First-principles data

the study of a defect (r²SCAN, against HSE06's band edges) predicts that the point defect P_i in CdTe has a defect formation energy for a midgap Fermi level, minimized over the allowed atomic chemical potentials of 2.63 eV and an interstitial formation energy at mid-gap (elemental reference) of 2.63 eV.